Simulation summary

| Compound | Symmetry | Case | Theory | Remark | Lattice thermal conductivity κ_L at 200 K [W m⁻¹ K⁻¹] | Lattice thermal conductivity κ_L at 400 K [W m⁻¹ K⁻¹] | Lattice thermal conductivity κ_L at 600 K [W m⁻¹ K⁻¹] |
|---|---|---|---|---|---|---|---|
| 4H-carborundum | P6_3mc, no. 186 | La substituting for C, 4H, C(h) site, q = +3, La off-center, no phonon–carrier scattering, defect density 1e20 cm⁻³, orientational average | PBEsol (partly with r2SCAN force constants) + T-matrix and Boltzmann transport | the same calculation in r2SCAN missed its lab check on dopants that give free carriers; the defect's scattering is probably a little low; from a small supercell, whose images affect the defect strongly | 126 | 75.0 | 57.9 |